Computed values

* amorphous Si3N4 with 4.3 NH2 and 4.3 NH per nm², reaction [C5H7O2]* + Hf(MeCp)2Me(OMe) → Me* + [C5H7O2]Hf(MeCp)2(OMe) (Hf(MeCp)2Me(OMe) = methoxo(methyl)bis(methylcyclopentadienyl)hafnium) at a full inhibitor layer of acetylacetone (enol) (bound by Hacac + NH2* → C5H7O2* + NH3; 3.4 per nm²), 1.16 nm² cell, gas at 10 Pa: transition-state theory on optB88-vdW//r2SCAN+rVV10 (remark: not checked against measurements; from a constrained structure, not a true saddle; its edge-sharing tetrahedra may be unusually reactive; one patch of a glass that a learned potential made; the final products' energy is unknown; the slab has a lower form; with estimated vibrations) log10 of the net rate per site in s⁻¹, ignoring competing reactions (150 °C) -64.5, log10 of the net rate per site in s⁻¹, ignoring competing reactions (250 °C) -53.1, log10 of the net rate per site in s⁻¹, ignoring competing reactions (350 °C) -45.4
* amorphous In-Zn oxide (In:Zn = 1:5), O atom (bonded to 1 In and 3 Zn at 1.90 to 2.22 Å), defect-free, quenched sample 1: HSE06 on r2SCAN geometries (remark: such values missed their lab check; a learned potential made the glass; the sign means little, as η is near 1) quadrupole coupling C_Q of ¹⁷O 3.01 MHz